With PBE+D3(BJ), we obtain for a sheet of BiSbTe3 (P2/m) (1 layer) an ionization potential (IP) of 5.09 eV.
With HSE06@PBE, we obtain for an isolated sheet of Cd3Br4Cl2 (No. 2) (N = 2 layers) an ionization potential (IP) of 8.12 eV.
Calculations on ordered Cd0.6Hg0.4Te(100) surface (No. 119) (slab thickness = 6.9 Å) with PBE+D4 yield an ionization potential (IP) of 5.00 eV.
With PBE, we obtain for TiSiO4(001) surface (No. 13) (slab thickness = 8.9 Å) an ionization potential (IP) of 5.95 eV.
Calculations on ordered Zr0.5Ti0.5O2(100) surface (No. 119) (slab thickness = 3.9 Å) with HSE06 yield an ionization potential (IP) of 8.27 eV.
Calculations on InN(11-20) surface (slab thickness = 5.3 Å) with PBEsol yield an ionization potential (IP) of 5.29 eV.
With PBEsol, we obtain for Li2CaSiO4(100) surface (No. 121) (slab thickness = 10.1 Å) an ionization potential (IP) of 6.88 eV.
Calculations on ordered ZnS0.2Se0.6Te0.2(010) surface (No. 44) (slab thickness = 6.0 Å) with PBEsol yield an ionization potential (IP) of 5.25 eV.
With HSE06, we obtain for Si(110) surface (5.8 Å film with H-terminated surfaces) an ionization potential (IP) of 5.32 eV.
Calculations on ordered In0.5Ga0.5As(100) surface (No. 31) (slab thickness = 8.3 Å) with PBEsol yield an ionization potential (IP) of 4.97 eV.
With PBE+D3(BJ), we obtain for a sheet of Bi2Sb4Te9 (C2/m) (2 layers) an ionization potential (IP) of 4.75 eV.
Calculations on the (11-20) surface of ZnSiN2 (R3m) (7.6 Å film) with vdW-DF-cx yield an ionization potential (IP) of 5.47 eV.
With PW91, we obtain for the (100) surface of rutile SnO2 (P42/mnm) (7.2 Å film) an ionization potential (IP) of 8.03 eV. In the lab, SnO2 (P42/mnm) shows an ionisation energy of 7.9 eV (valence band maximum relative to vacuum).
Calculations on an isolated sheet of ordered In0.5Ga0.5Se (No. 164) (N = 3 layers) with PBE+D3(BJ) (remark: doubtful) yield an ionization potential (IP) of 5.53 eV.
Calculations on the (001) surface of rock-salt PbS (Fm-3m) (8.8 Å film) with LDA yield an ionization potential (IP) of 4.59 eV. As measured, PbS (Fm-3m) has an ionisation energy of 5 eV (photoemission threshold).
Calculations on CdHgZnTe3(010) surface (No. 8) (slab thickness = 6.9 Å) with HSE06@PBE yield an ionization potential (IP) of 5.61 eV.
With PBEsol, we obtain for hexagonal-diamond Ge(11-20) surface (10.0 Å film with H-terminated surfaces) an ionization potential (IP) of 4.46 eV.
Calculations on a (100) thin film of ordered Ga0.8Al0.2P (parent-cubic {310} orientation, thickness of about 9 Å, with replacement of the outermost gallium by boron) with PBE0@PBE yield an ionization potential (IP) of 6.27 eV.
Calculations on a (110) slab of diamond (C) (7.5 Å film with H-terminated surfaces) with r2SCAN yield an ionization potential (IP) of 3.23 eV.
Calculations on a (11-20) thin film of ZnSiAsSb (~8 Å thick, indexed on the ordered crystal's axes, outermost As replaced by Bi) with PBEsol yield an ionization potential (IP) of 4.43 eV.
Calculations on In2CS(11-20) surface (No. 160) (slab thickness = 5.8 Å) with PBE yield an ionization potential (IP) of 4.76 eV.
With HSE06, we obtain for ordered Sn0.2Ge0.8S0.2Te0.8(11-20) surface (No. 160) (slab thickness = 6.3 Å) an ionization potential (IP) of 4.92 eV.
Calculations on a sheet of SnO (Pbcm) (2 layers) with HSE06@PBE yield an ionization potential (IP) of 5.63 eV. Measurements on SnO (P4/nmm) find an ionisation energy of 4.65 eV (film, p-type, measured in air, photoelectron spectroscopy in air).
With PBEsol, we obtain for Li2ZnGeO4(010) surface (No. 12) (slab thickness = 7.3 Å) an ionization potential (IP) of 5.85 eV.